First-principles data

Within binary-encounter-Bethe (BEB) theory on G0W0 levels//ωB97X-D3(BJ), gaseous Mn(CO)3 (name: tricarbonylmanganese) (remark: not checked against measurements) is found to have a total electron-impact ionization cross section Q_ion(8 eV) of 0.191 Å², a total electron-impact ionization cross section Q_ion(10 eV) of 0.724 Å², a total electron-impact ionization cross section Q_ion(12 eV) of 1.31 Å², a total electron-impact ionization cross section Q_ion(15 eV) of 2.09 Å², a total electron-impact ionization cross section Q_ion(20 eV) of 4.42 Å² and a total electron-impact ionization cross section Q_ion(30 eV) of 8.42 Å².

One impact of a neutral 75 eV Ar atom on F/Si(100) at a coverage of 13.5 atoms/nm² (starting from the clean p(2×2) buckled-dimer surface) (incidence angle 0° from the normal, aiming point displaced 0.1 Å from the centre of the widest gap between the outermost atoms, closest approach of the incident line 1.44 Å to F 0.5 Å down and 0.89 Å to Si 3.5 Å down from the top, substrate temperature 0 K) was studied in r2SCAN (remark: not checked against measurements; the slab is thin for this impact; one trajectory, not a mean), where its energy of the relaxed slab containing the Ar, plus the ejecta at rest, minus that of the untouched slab and the free projectile equals 10.76 eV.

A S-on-C substitution paired with interstitial H in 4H-SiC (k configuration on the C sublattice, M(q = +3) = 0 μ_B, M(q = +2) = 1 μ_B) was studied in r2SCAN (remark: a lower electronic state was found; it has rearranged away from the named sites; one charge is never the lowest (negative U); the pair isn't bound at some charges; one vibration describes it poorly; such values missed their lab check), where its Huang–Rhys factor on the q = +3 potential energy surface, starting from the q = +2 structure equals 17, its effective mode energy in charge state +3, one-dimensional +3/+2 configuration coordinate equals 133 meV and its effective mode energy in charge state +2, one-dimensional +3/+2 configuration coordinate equals 78 meV.

Within transition-state theory with Eckart tunneling on PBE0-D3(BJ)//ωB97X-D3(BJ), the abstraction reaction Nb(CH3)3Cl2 + H → Nb(CH2)(CH3)2Cl2 + H2 in the gas phase (remark: not checked against measurements) is found to have a log10 of the high-pressure-limit rate constant (cm³ molecule⁻¹ s⁻¹) at 100 °C of -11.9, a log10 of the high-pressure-limit rate constant (cm³ molecule⁻¹ s⁻¹) at 200 °C of -11.6, a log10 of the high-pressure-limit rate constant (cm³ molecule⁻¹ s⁻¹) at 300 °C of -11.3 and a log10 of the high-pressure-limit rate constant (cm³ molecule⁻¹ s⁻¹) at 400 °C of -11.1.

Within optB88-vdW//rev-vdW-DF2, Ir(hfac)(CO)2(ads) → Ir(CF3C(O)CC(CF3)O)(CO)2(ads) + H(ads) on Ir(111) bearing 5.6 CO per square nanometre (1.61 nm² cell, hfac: hexafluoroacetylacetonate) (remark: the same calculation in rev-vdW-DF2 missed its lab check on clean surfaces' barriers; it binds differently on the clean surface) is found to have a ΔETS relative to the clean surface (gas-phase reference for both) of 0.94 eV.

Migration of the Al vacancy in IrAl (space group Pm-3m) (matrix self-diffusion) was studied in r2SCAN, where its relaxation volume in the lowest-energy state equals -7.3 Å^3 and its saddle-point relaxation volume equals 0.3 Å^3.

Within RPBE, diffusion of the interstitial F along the Σ5 (310)[001] symmetric tilt grain boundary in L12 Al3Sc (remark: not checked against measurements) is found to have a defect segregation energy with respect to bulk Al3Sc (negative = bound) of -1.29 eV.

Within RPBE//r²SCAN+rVV10, the reaction O-H* + O-ZrCl3* → (O)2ZrCl2* + HCl (later ligand exchange; following O-H* + ZrCl4 → O-ZrCl3* + HCl; the grafted Zr is bonded to one O and two OH of the surface) on OH-terminated α-Al2O3(0001) with a bridging-OH coverage of 15.3 per nm² (slab model with a 1.37 nm² lateral cell) (remark: not checked against measurements) is found to have a reaction energy to the separated products at the best site found of 0.99 eV.

Within r²SCAN with semicore states, an O atom (bonded to 3 In and 1 Zn at 1.98 to 2.30 Å) (the lower in coupling of 2 such) in amorphous In-Zn mixed oxide with a molar In-to-Zn ratio of 2:1 (quenched sample no. 6, free of defects) (remark: such values missed their lab check; a learned potential made the glass) is found to have a C_Q(¹⁷O) of 1.58 MHz.

outward F diffusion at Mo3Si(110) (Si-terminated) (subsurface (up to 2.15 Å deep) → surface, most stable site of each, for the weakest-bound F at 10.3 atoms/nm² (7/cell), others still adsorbed) was studied in r²SCAN+rVV10 + harmonic transition-state theory on rescaled rev-vdW-DF2 geometries and vibrations (remark: not checked against measurements; the saddle leads to a state with another adatom moved), where its log₁₀(k/s⁻¹) at 200 °C equals 10.6, its log₁₀(k/s⁻¹) at 300 °C equals 11.0 and its log₁₀(k/s⁻¹) at 400 °C equals 11.3.

Within LDA, GaN:Ca,Hf (8.33 and 8.33 cat%, respectively), layered hexagonal structure with the layers fixed flat (Ga40Ca4Hf4N48 SQS supercell, one configuration, coherent with wurtzite (0001) at +2% biaxial strain) (remark: the same calculation in HSE06 missed its lab check) is found to have a calculated band gap Eg (counting any defect levels) of 1.53 eV.

Cu at the Σ3 STGB (boundary plane (111), tilt axis [1-10]) in bcc W (number of solute atoms per unit GB area = 1.44 nm⁻²) was studied in r2SCAN (remark: this method missed its lab check), where its segregation energy at the most stable site, relative to the most stable site in bulk W (negative = bound) equals -1.49 eV.

Within rev-vdW-DF2, RuO(OH) adsorbed on Al/Ru-terminated RuAl(110) (remark: this method missed its lab check) is found to have an E_f [reference phases: Ru(s), H2O(g), H2(g)] of 0.24 eV.

antipolar Pbca-HfO2 with 6.25% of the host cations replaced by lanthanum and 6.25% by phosphorus (stress-free, Hf28La2P2O64 SQS supercell, one configuration) was studied in r²SCAN+rVV10, where its volume/cation equals 34.06 Å^3.

A free-standing 0.71 nm thick (111) film of Au (space group Fm-3m) (3 atomic layers, with 6.8 O atoms/nm² adsorbed in an ordered layer on the top face) was studied in PBEsol + non-self-consistent spin-orbit coupling on rescaled r²SCAN geometries (remark: partly reconstructed from the ideal cut), where its density of states at the Fermi energy per conductor atom equals 0.286 states/(eV atom).

Within LAK on r²SCAN geometries, an O atom (bonded to 3 In; to 3 In and 1 Ga without the defect; 3.40 Å from the defect) at interstitial H (charge +1; as a hydroxyl; nearest metals In at 2.4 Å, Zn at 2.6 Å, In at 2.6 Å, In at 2.9 Å and Ga at 3.0 Å) in amorphous In-Ga-Zn-O (In:Ga:Zn = 3:1:1) (remark: such values missed their lab check; a learned potential made the glass) is found to have a C_Q(¹⁷O) of 3.79 MHz.

substitutional Ru on the Si site at the Si-terminated CoSi2(111)/N-terminated WC-type TaN(0001) coincidence interface (ground-state solute site, one solute per 0.86 nm² of interface, lattice-matched at 7:12 surface cells with a 10.9° twist, TaN strained by -2.2% and -2.2%) was studied in r2SCAN (remark: an idealized interface, with no sites tried inside the TaN; a lower structure may exist; the clean interface may be only metastable), where its closest Ru-Si separation at the solute atom equals 2.42 Å, its closest Ru-N separation at the solute atom equals 2.48 Å, its closest Ru-Co separation at the solute atom equals 2.52 Å, its QTAIM charge of the Ru solute equals -0.45 e, its Hirshfeld magnetic moment of the Ru solute equals 0.00 Bohr magnetons and its Voronoi cell volume of the Ru solute equals 13.2 Å^3.

A F-on-O substitution paired with a Ti-on-Zr substitution in baddeleyite (ZrO2) (charge -1, spin 1, on the O site with 3 Zr at a mean 2.09 Å, about C1 symmetry, nucleus: O with 3 Zr at 2.12 to 2.18 Å and 1 Ti at 2.27 Å, 2.27 Å from the atom with the most spin) was studied in HSE06 (remark: the sign means little, as η is near 1), where its nuclear quadrupole coupling constant of ¹⁷O equals 0.69 MHz and its quadrupolar asymmetry parameter ηQ equals 0.95.

the gas-phase reaction Rh(CH3O)Cl2 + CH3OH → Rh(CH3O)2Cl + HCl was studied in ωB97M-V//ωB97X-D3(BJ) (remark: this method missed its lab check on transition metals' reaction enthalpies), where its ΔH of reaction at 298 K equals 27.1 kJ mol⁻¹, its ΔrG(100 °C, 1 bar) equals 37.0 kJ mol⁻¹, its ΔrG(200 °C, 1 bar) equals 39.6 kJ mol⁻¹, its ΔrG(300 °C, 1 bar) equals 42.0 kJ mol⁻¹ and its ΔrG(400 °C, 1 bar) equals 44.3 kJ mol⁻¹.

Within r²SCAN+rVV10, a free-standing (-111) film of 6 cation layers cut from monoclinic (P21/c) Hf0.5Zr0.5O2 (Hf and Zr in alternate planes, bare, doped with 1 Y for Hf and 1 interstitial H per 44 Å² cell, dopants in the middle layers) (remark: not checked against measurements) is found to have a solution energy for uptake of bixbyite Y2O3 and H2O and release of monoclinic HfO2 of 0.012 eV per Y and an absolute change on doping in the vacuum-level difference between the two faces of 0.17 eV.

Within PBE0-D3(BJ)//ωB97X-D3(BJ), the reactant complex of the gas-phase ligand exchange Ti(N(CH3)2)4 + AlI3 → Ti(N(CH3)2)3I + Al(N(CH3)2)I2 (multiplicity: singlet) (remark: not checked against measurements) is found to have a relative enthalpy ΔH at 298 K (isolated reactants taken as zero) of -177.1 kJ mol⁻¹.

Within HSE06, a Mg-on-Ba substitution in rhombohedral BaTiO3 (space group R3m) (chemical potentials referenced to the elemental phases) (remark: not checked against measurements) is found to have a formation energy (EF = Eg/2) of 2.50 eV, a stable charge state q at midgap EF of 0.00 e, an E_f(q = +2, EF = E_VBM) of 0.49 eV and an E_f(q = 0, EF = E_VBM) of 2.50 eV.

Within transition-state theory with Eckart tunneling on ωB97M-V//ωB97X-D3(BJ), the abstraction reaction Al(C2H5)3 + H → Al(C2H4)(C2H5)2 + H2 in the gas phase is found to have a log10(k∞/k_coll) at 100 °C of -4.1, a log10(k∞/k_coll) at 200 °C of -3.8, a log10(k∞/k_coll) at 300 °C of -3.6 and a log10(k∞/k_coll) at 400 °C of -3.4.

Within r²SCAN+rVV10, interstitial H near the interface of amorphous HfO2 on monolayer WSe2 (4.0 Å into the amorphous HfO2 from interface 1, bonded to 1 O at charge +1, bonded to 2 Hf at charge -1) (remark: one site in one model; shallow levels aren't counted) is found to have a stable charge q (EF at the ML WSe2 VBM) of 1 e and an energetically favored charge state for a Fermi energy at the bottom of the conduction band of single-layer WSe2 of -1 e.